{"formula": "Sr6SiO8", "sg": "Fm-3m", "xc": "PBEsol", "stiffness matrix element C44 [GPa]": 57.16, "ν_VRH": 0.246, "speed of sound (longitudinal, polycrystalline) [km s⁻¹]": 6.223, "vt (polycrystal) [km s⁻¹]": 3.610, "θD from elastic constants [K]": 472.4}